Simulation summary

We ran r²SCAN on an O atom (of a hydroxyl; neighbours Zn at 2.05 Å (which has 4 O), Zn at 2.05 Å (4 O), Zn at 2.15 Å (4 O); H at 0.987 Å; 0.99 Å from the defect) at interstitial H (charge +1; as a hydroxyl; nearest metals Zn at 2.5 Å, Zn at 2.5 Å, Zn at 2.6 Å, Zn at 2.7 Å and Ga at 3.2 Å) in amorphous mixed oxide of indium, gallium and zinc in the atomic proportions 1:1:4 (remark: such values missed their lab check; a learned potential made the glass) and found that its ¹⁷O QCC (C_Q) is -4.81 MHz and its η (EFG) is 0.33.
We ran r²SCAN+rVV10 on Y-doped monoclinic HfO2 (P21/c) with Y on 6.25% of cation sites and charge-compensating vacancies on 1.56% of O sites (0% biaxial strain relative to the polar phase's (001) plane, lowest-energy orientation for this phase, one Hf30Y2O63 SQS cell) and found that its Z*(Y), mean is 3.92 e, its Z*(Hf), mean is 5.10 e and its Z*(O), mean is -2.55 e.